Computed values

* V_Al–O_N defect pair at the 180° domain wall on the (11-20) plane of wurtzite AlN, armchair wall between inversion domains, defect charge -2, coordinates (0.333, 0.667, 0) and (0.333, 0.667, -0.5) referred to the nonpolar parent cell, one complex in 107 Å² of wall, propagation under a planar-wall constraint: r²SCAN on r²SCAN+rVV10 geometries (remark: not checked against measurements) clean-wall barrier for an equal wall area 2.048 eV
* the reaction Zr(CH3)(Cp)* → Zr(CH3)* + (Cp)* on Si-terminated ZrSi2(021) (axes c < a < b): optB88-vdW//rev-vdW-DF2 (remark: this method puts whole depositions too far uphill) reaction energy for separately adsorbed reactants and products 1.21 eV
* gas-phase dissociation AlH(OMe) → Al(OMe) + H: PBE0-D3(BJ)//ωB97X-D3(BJ) (remark: not checked against measurements) bond dissociation energy D_0 1.47 eV
* rearranged form of fluorinated monoclinic HfO2(-111), with F, after replacing 3.1 O per nm² by 2 F each, removal of one surface atom as HfF4(g), 1.31 nm² cell: rev-vdW-DF2//r²SCAN+rVV10 (remark: not checked against measurements; a rebuilt layer, which a real surface needn't reach; an upper bound) removal energy at the easiest site found, with any ligands taken from the surface 1.86 eV
* amorphous-phase InGaZnO4, Zn atom (bonded to 4 O; 3.61 Å from the defect) at an O vacancy holding one H (charge -1; as H on metal; the missing O was bonded to 2 Ga and 1 Zn; nearest metals Ga at 1.6 Å, Zn at 1.6 Å, Ga at 1.9 Å, Zn at 3.6 Å and Ga at 3.8 Å): LAK on r²SCAN geometries (remark: such values missed their lab check; a learned potential made the glass; metals trap two of the electrons, and in HSE06 such forms are almost never as stable as charge +1; includes a lasting rearrangement of the glass) C_Q (e²qQ/h) of ⁶⁷Zn 17.5 MHz
* KNbO3 (perovskite), (001)-oriented film under 0% biaxial strain, space group R3m, pseudocubic setting with a ≤ b: DFT-PBEsol (remark: the same calculation in PBEsol on the r2SCAN+rVV10 structure missed its lab check) ε∞ along a 5.57, ε∞ along b 5.57, optical permittivity ε∞ along c 5.55
* N-doped 3C-SiC (F-43m, 7.6×10²⁰ cm⁻³, 1.56% of C sites substituted), periodic charge-neutral doping, pristine r2SCAN lattice constants, SOC not included: TASK on r²SCAN geometries (remark: not checked against measurements) conduction band edge shift ΔEc on doping (lowest split level) -0.140 eV, lowest-sublevel spectral weight of the split conduction band minimum (CBM) 33 %, change in energy on doping of the second-lowest level arising from the conduction band edge splitting -0.016 eV, spectral weight of the second-lowest level formed by splitting of the conduction band edge Ec 67 %
* gas-phase ion-pair formation e⁻ + Ru(C6H6)(cod) → Ru(C6H6)⁻ + cod⁺ + e⁻, cod: 1,5-cyclooctadiene: r²SCAN-D4//ωB97X-D3(BJ) (remark: not checked against measurements) thermochemical threshold at 0 K 11.43 eV